First-principles data

According to r²SCAN + SOC, electrons in AgOCN (P21/m) has a Seebeck coefficient at 900 K and a carrier concentration of 1e+18 cm⁻³ of -749 μV K⁻¹, a Seebeck coefficient at 900 K and a carrier concentration of 1e+19 cm⁻³ of -551 μV K⁻¹, a Seebeck coefficient at 900 K and a carrier concentration of 1e+20 cm⁻³ of -355 μV K⁻¹ and a Seebeck coefficient at 900 K and a carrier concentration of 1e+21 cm⁻³ of -173 μV K⁻¹. At the HSE06 + SOC level, holes in BiScSe3 (P21/m) shows a Seebeck coefficient at 900 K and a carrier concentration of 1e+18 cm⁻³ of 426 μV K⁻¹, a Seebeck coefficient at 900 K and a carrier concentration of 1e+19 cm⁻³ of 389 μV K⁻¹, a Seebeck coefficient at 900 K and a carrier concentration of 1e+20 cm⁻³ of 200 μV K⁻¹ and a Seebeck coefficient at 900 K and a carrier concentration of 1e+21 cm⁻³ of 71 μV K⁻¹.